First-principles data

r2SCAN-D4//ωB97X-D3(BJ) predicts that the gas-phase dissociative electron attachment e⁻ + Mg(NEt2)(OH) → Mg(OH)⁻ + NEt2 (remark: not checked against measurements) has a thermodynamic threshold energy at 0 K of 1.72 eV.
r2SCAN+rVV10 gives a 4-atom Ag cluster on Ru(0001), with a quarter layer of O in hcp hollows (2×2) (lowest form found, unreacted with the surface) (remark: this method missed its lab check; the slab's magnetism may be an artefact) a binding energy per atom relative to isolated adatoms (positive = bound) of 0.17 eV, an energy to remove one atom from the cluster as an isolated adatom of 0.09 eV, an excess energy per atom relative to the bulk metal of 0.42 eV, an average binding energy per atom of the supported cluster, free-atom reference (positive = bound) of 2.75 eV and a binding energy relative to separate adsorbed clusters of 2 and 2 atoms (positive if bound) of 0.34 eV.
PBE0-D3(BJ)/SMD//B3LYP-D4 gives the conversion of H2O + Si(OH)3(OGe(OH)3) to Si(OH)4 + Ge(OH)4 in water (undissociated molecules at 1 mol/L in pure water, no explicit solvent) (remark: checked against only a few measurements) a Gibbs free energy change for the reaction at 25 °C of -4.3 kJ/mol.
rev-vdW-DF2 gives Ir(CH2CHCH2)(CO)2* → Ir(CH2CHCH2)(CO)* + CO* on Ir(111) a transition-state Ir–C bond length for the bond being broken of 3.12 Å, a ν‡ (magnitude of the imaginary frequency, fixed slab) of 49 cm^-1, a net Bader charge of the adsorbate at the transition state of -0.05 e and a ΔZPE‡ (forward) of -0.02 eV.
RPBE//PBE0-D3(BJ) gives the gas-phase reaction RhH(CO)4 → RhH(CO)3 + CO (remark: not checked against measurements) a molar reaction enthalpy at 298 K of 65.2 kJ/mol.
LAK + Boltzmann transport with a constant mean free path gives Lu2Cu2In in P4/mbm (r2SCAN structure) (remark: the same calculation in r2SCAN missed its lab check; so anisotropic that a polycrystal's value can lie far from the mean) an ordinary low-field Hall coefficient RH for B ∥ a at 295 K (negative for electrons) of 2.04 ×10⁻¹⁰ m³/C, a low-field ordinary Hall coefficient RH at 295 K for B ∥ c of 0.881 ×10⁻¹⁰ m³/C and a low-field ordinary Hall constant at 295 K, averaged over field directions (positive if hole-like) of 1.66 ×10⁻¹⁰ m³/C.
HSE predicts that Ge+Ti co-substituted ZrO2 with the tetragonal P42/nmc structure (cation-site fractions: 3.12% Ge, 3.12% Ti) (stress-free, one quasi-random Zr30GeTiO64 cell) (remark: not checked against measurements) has a minimum pseudocubic lattice parameter of 5.065 Å, an intermediate pseudocubic lattice parameter of 5.068 Å and a longest cell edge in the pseudocubic setting of 5.216 Å.
HSE predicts that interstitial Ag in Si2ON2 in Cmc21 (remark: this charge state isn't settled) has a d_min(Ag–Si), q = -3 of 2.48 Å.
HSE06 on r2SCAN geometries gives a Ga atom (neighbours O at 1.81, 1.85 and 1.91 Å; nearest metal Zn at 2.76 Å; 1.59 Å from the defect) with the most spin in its sphere at an O vacancy (charge +1; the missing O was bonded to 2 Ga and 1 Zn; nearest metals Ga at 1.6 Å, Zn at 1.8 Å, Ga at 2.1 Å, Zn at 3.4 Å and Zn at 3.4 Å) in amorphous ternary oxide containing gallium and zinc in a mole ratio of 1 to 5 (remark: not checked against measurements; a learned potential made the glass; this method's Ga and In couplings were 30 to 70% too small in two measured radicals; the isotropic part lacks core polarization; this form is never the stable one in HSE06) a ⁶⁹Ga Fermi-contact hyperfine constant of 1747 MHz, a smallest-magnitude principal component of the ⁶⁹Ga HFC tensor of 1670 MHz, an intermediate-magnitude principal value of the ⁶⁹Ga hyperfine tensor of 1672 MHz and a largest-magnitude ⁶⁹Ga A-tensor principal component of 1899 MHz.
CCSD(T)//PBE0-D3(BJ) gives the gas-phase reaction Si(NMe2)3(OEt) → SiH(NMe2)3 + MeCHO (remark: not checked against measurements) an enthalpy change of the reaction at 298 K of 184.7 kJ/mol.
PW6B95-D3(BJ)//ωB97X-D3(BJ) gives the gas-phase reaction MoO2Br2 + Si(NH2)(OSiH3)3 → MoO2(NHSi(OSiH3)3)Br + HBr (second reactant: a molecular model of an amino group on oxide; surface modeled: silicon oxynitride) (remark: not checked against measurements; another of the model's groups binds in the highest saddle, which may lie too low) a Δ‡H at 298 K (singlet PES, referenced to separated reactants) of 30.7 kJ/mol.
r2SCAN with a full core hole predicts that an O atom (of a hydroxyl; neighbours In at 2.12 Å (which has 6 O), In at 2.13 Å (6 O); H at 0.963 Å; 0.96 Å from the defect) at interstitial H (charge +1; as a hydroxyl; nearest metals In at 2.6 Å, In at 2.7 Å, Ga at 3.0 Å, Ga at 3.0 Å and Zn at 3.4 Å) in InGaZnO4 in the amorphous phase (1 eV broadening, energy scale calibrated to ZnO's measured peak) (remark: not checked against measurements; a learned potential made the glass) has an O K-edge XAS peak cross-section (1st of 3 peaks) of 1.28 Mb, an O K-edge XANES peak height (absolute cross section, 2nd of 3 peaks) of 1.02 Mb and an oxygen K-edge X-ray absorption cross section at peak 3 of 3 of 0.60 Mb.